Crystal, Symmetry, Method, Remark, E_form [eV/atom]
SrMoF6, R-3, optB88-vdW, doubtful: it includes the strain energy of another functional's geometry, -3.16
Hf3NbSn2, Amm2, r²SCAN, -, -0.27
CaInLiS3, C2/m, WC, doubtful: it includes the strain energy of another functional's geometry, -1.40
Zn6SeO5, P31m, PBEsol, -, -1.28
In2Al4As3PSb2, C2, r²SCAN, -, -0.42
In3AlAsSb3, Cm, PET-OMAD-S+D3(BJ) (machine-learned potential), -, -0.03
InGaAl3Sb5, R3m, r2SCAN+D3(BJ), doubtful: it includes the strain energy of another functional's geometry, -0.21
Ca2ZnAl3, R-3m, MACE-MPA-0 (machine-learned potential), -, -0.34
Ba2LaRuO6, R-3, SevenNet-0 (machine-learned potential), not the ground state, -2.41
TlGaCl3F3, P1, TM, -, -1.59
Ta3Nb3CN2, P3m1, PBEsol, -, -0.84
AsPO2F6, P-1, HSE06+D3(BJ), -, -2.28